Computed values

RuCpEt(CO)2 adsorbed on hydroxylated monoclinic HfO2(-111), with 2.3 terminal OH and 2.3 bridging OH per nm², coverage 0.76 per nm², intact by r2SCAN+rVV10 => minimum O-Hf distance between adsorbate O and surface Hf 2.43 angstrom, largest adsorption-induced change in Ru-C bond length -0.028 angstrom, largest adsorption-induced change in C-O bond length 0.020 angstrom